Computed values

Q: What does DFT-LDA give for monoclinic Ba3Sr5Si16 (barium strontium silicide) [Pm] (remark: doubtful: it includes the strain energy of another functional's geometry)?
A: The energy of mixing from BaSi2 and SrSi2 in the Pnma structure is 28.72 meV/atom.

Task: estimate the vdW-DF3-opt1 result for Ba7SrSi16 [Pm] (remark: doubtful: it includes the strain energy of another functional's geometry).
Answer: energy of mixing from BaSi2 and SrSi2 in the Pnma structure -1.683 meV/atom